Formula  Case  Theory  Remark  E_vac − E_CBM [eV]
BiSbI6  2D sheet, under an in-plane biaxial strain of +1.6%  LDA  -  4.16
GeBi2Te4  2D sheet, under an in-plane biaxial strain of +0.8%  PBEsol  doubtful  4.96
NaNbCl6  sheet  PBE  -  5.32
CrSBr  2D sheet, in-plane uniaxial ε = +2.4%, ⊥ shortest lattice translation, other dimensions kept constant  HSE06  -  5.49
BiSbSe3  2D sheet  PBE  doubtful  5.09
MoSe2  sheet, +2% uniaxial strain in its plane, at right angles to a shortest lattice vector, other dimensions held  PBE  -  4.04
Zn2PBr  2D sheet  PBEsol  doubtful  4.04
Mg2GeBr6  sheet, on the lattice of Mg2SnBr6  PW91  -  3.71
GeSb2Se2Te2  sheet  HSE06@PBE  doubtful  5.30
LiO4Br  2D sheet, lattice parameters set to LiO4I values  PBE+D3(BJ)  -  4.99
ordered SnS1.5Se0.5  2D sheet, εxx = +6%, other strain components zero, x ∥ shortest lattice vector  PBEsol  -  5.58
Sb2Te3  sheet  TPSS  -  4.27
BSb  2D sheet  WC  -  4.15
GaSb3SeTe5  2D sheet  PBEsol  doubtful  4.69
InAl2GaSe6  sheet, +3.6% biaxial strain in its plane  HSE06  doubtful  5.32
GaBiTe3  2D sheet  PBE  doubtful  4.95
ScAsSe2Te  sheet, on the lattice of ScSbSe2Te  PBEsol  doubtful  5.41
PbO  2D sheet, lattice parameters set to SnO values  LDA  -  2.12
InBr  2D sheet  HSE06@PBE  -  2.46
Bi2SSeTe  2D sheet  LDA  doubtful  5.19
WS2  2D sheet, lattice parameters set to WSe2 values  PBEsol  -  4.58
Sn3SSe5  2D sheet  RPBE  doubtful  5.00
GeS  2D sheet  LDA  -  3.52
GeSiCS  2D sheet  r²SCAN  doubtful  3.08